Computed values

Within HSE06, the carbon–nitrogen complex (C(O)–N(O)) in baddeleyite (ZrO2) (charge 0, spin 1/2, on the O site with 4 Zr at a mean 2.21 Å and the O site with 3 Zr at a mean 2.09 Å, about C1 symmetry, nucleus: Zr with 5 O at 2.05 to 2.20 Å, 1 N at 2.11 Å and 1 C at 2.17 Å, 2.11 Å from the atom with the most spin) (remark: this charge is never the stable one; the sign means little, as η is near 1) is found to have a ⁹¹Zr nuclear quadrupole coupling constant (NQCC) of -27.2 MHz and a η_EFG of 1.